Simulation summary

1. Cu (Fm-3m), free-standing 0.54 nm thick (100) film, 3 atomic layers: r²SCAN relaxed d_1,2 (top layer = 1) 1.744 Å, relaxed d_2,3 (top layer = 1) 1.744 Å
2. Ir (Fm-3m), free-standing 1.16 nm thick (100) film, 6 atomic layers: r²SCAN relaxed d_1,2 (top layer = 1) 1.818 Å, relaxed d_2,3 (top layer = 1) 1.942 Å, relaxed d_3,4 (top layer = 1) 1.930 Å
3. orthorhombic TiSi₂ (Fddd), freestanding 0.64-nm-thick (001)-oriented thin film, with a the shortest axis and c the longest, 3 atomic layers, with 5.1 F atoms/nm² adsorbed in an ordered layer on the top face: r²SCAN (remark: magnetic here, unlike the bulk, perhaps spuriously) relaxed d_1,2 (top layer = 1) 2.206 Å, relaxed d_2,3 (top layer = 1) 2.137 Å
4. CoAl (Pm-3m), free-standing 0.8 nm thick (110) film, 4 atomic layers, with 8.9 F atoms/nm² adsorbed in an ordered layer on the top face: PBEsol relaxed d_1,2 (top layer = 1) 1.998 Å, relaxed d_2,3 (top layer = 1) 1.993 Å, relaxed d_3,4 (top layer = 1) 2.012 Å
5. cubic Rh (Fm3̄m), freestanding 0.76-nm-thick (100)-oriented thin film, 4 atomic layers, with 6.9 O atoms/nm² adsorbed in an ordered layer on the top face: r²SCAN relaxed d_1,2 (top layer = 1) 1.942 Å, relaxed d_2,3 (top layer = 1) 1.888 Å, relaxed d_3,4 (top layer = 1) 1.821 Å
6. cubic CoSi₂ (Fm3̄m), freestanding 0.75-nm-thick (110)-oriented thin film, 4 atomic layers: r²SCAN relaxed d_1,2 (top layer = 1) 1.836 Å, relaxed d_2,3 (top layer = 1) 1.908 Å, relaxed d_3,4 (top layer = 1) 1.836 Å
7. cubic Mo (Im3̄m), freestanding 1.1-nm-thick (100)-oriented thin film, 7 atomic layers, with 10.1 H atoms/nm² adsorbed in an ordered layer on the top face: r²SCAN relaxed d_1,2 (top layer = 1) 1.495 Å, relaxed d_2,3 (top layer = 1) 1.569 Å, relaxed d_3,4 (top layer = 1) 1.572 Å
8. cubic ZrN (Fm3̄m), freestanding 0.66-nm-thick (111)-oriented thin film, 5 atomic layers, both faces Zr-terminated: r²SCAN (remark: magnetic here, unlike the bulk, perhaps spuriously) relaxed d_1,2 (top layer = 1) 1.310 Å, relaxed d_2,3 (top layer = 1) 1.311 Å, relaxed d_3,4 (top layer = 1) 1.311 Å
9. hexagonal WC (P6̄m2), freestanding 4.97-nm-thick (0001)-oriented thin film, 35 atomic layers, both faces W-terminated: r²SCAN relaxed d_1,2 (top layer = 1) 1.355 Å, relaxed d_2,3 (top layer = 1) 1.446 Å, relaxed d_3,4 (top layer = 1) 1.409 Å
10. cubic RuAl (Pm3̄m), freestanding 0.84-nm-thick (110)-oriented thin film, 4 atomic layers: r²SCAN (remark: magnetic here, unlike the bulk, perhaps spuriously) relaxed d_1,2 (top layer = 1) 2.097 Å, relaxed d_2,3 (top layer = 1) 2.092 Å, relaxed d_3,4 (top layer = 1) 2.097 Å
11. cubic NiAl (Pm3̄m), freestanding 0.61-nm-thick (110)-oriented thin film, 3 atomic layers, with 8.6 Cl atoms/nm² adsorbed in an ordered layer on the top face: r²SCAN relaxed d_1,2 (top layer = 1) 1.964 Å, relaxed d_2,3 (top layer = 1) 2.022 Å
12. tetragonal CuAl₂ (I4/mcm), freestanding 1.84-nm-thick (110)-oriented thin film, 17 atomic layers, both faces Al-terminated and cut 1.35 Å above the next Al layer, with 4.9 F atoms/nm² adsorbed in an ordered layer on the top face: r²SCAN relaxed d_1,2 (top layer = 1) 1.444 Å, relaxed d_2,3 (top layer = 1) 0.650 Å, relaxed d_3,4 (top layer = 1) 0.814 Å
13. cubic RhAl (Pm3̄m), freestanding 0.63-nm-thick (110)-oriented thin film, 3 atomic layers, with 8 O atoms/nm² adsorbed in an ordered layer on the top face: r²SCAN relaxed d_1,2 (top layer = 1) 2.160 Å, relaxed d_2,3 (top layer = 1) 2.061 Å
14. hexagonal Ru (P6₃/mmc), freestanding 1.07-nm-thick (0001)-oriented thin film, 5 atomic layers, with 7.9 O atoms/nm² adsorbed in an ordered layer on the top face: r²SCAN relaxed d_1,2 (top layer = 1) 2.115 Å, relaxed d_2,3 (top layer = 1) 2.162 Å, relaxed d_3,4 (top layer = 1) 2.139 Å
15. NiSi (Pnma), free-standing 0.77 nm thick (100) film, 12 atomic layers, both faces Si-terminated and cut 0.87 Å above the next Ni layer, with 5.4 H atoms/nm² adsorbed in an ordered layer on the top face: r²SCAN relaxed d_1,2 (top layer = 1) 0.810 Å, relaxed d_2,3 (top layer = 1) 0.067 Å, relaxed d_3,4 (top layer = 1) 0.837 Å
16. MoP (P-6m2), free-standing 0.84 nm thick (10-10) film, 6 atomic layers, unlike faces with the top one P-terminated, with 9.7 F atoms/nm² adsorbed in an ordered layer on the top face: r²SCAN relaxed d_1,2 (top layer = 1) 1.028 Å, relaxed d_2,3 (top layer = 1) 1.869 Å, relaxed d_3,4 (top layer = 1) 0.951 Å